- AlN (aluminum nitride) (space group P6₃mc), PKA on the N sublattice, WZ, PKA coordinated by 4 Al, 192 atoms, 0 K, [0.11 0.08 -0.19 -1] recoil, 10° to a PKA→bonded neighbor vector, impact parameter b = 0.3 Å for Al 1.9 Å downrange, single run, E_PKA = 51.4 eV: r²SCAN molecular dynamics number of vacant Al sites left 0.00, number of vacant N sites left 1, number of atoms left out of place (interstitial, shifted or on another element's site) 2, number of atoms that took a like atom's site 0.00, final distance of the struck atom from its site 3.0 Å
- Al₂O₃ (alumina), PKA on the O sublattice, corundum structure, PKA coordinated by 4 Al, 190-atom supercell, T = 0 K, recoil direction about 3° from [1̄010] and 48° from the direction to a bonded neighbor, impact parameter 0.1 Å with the O atom 2.5 Å ahead, single trajectory at a PKA energy of 22.6 eV: r²SCAN molecular dynamics number of vacant Al sites left 0.00, number of vacant O sites left 1, number of atoms left out of place (interstitial, shifted or on another element's site) 2, number of atoms that took a like atom's site 1, final distance of the struck atom from its site 2.3 Å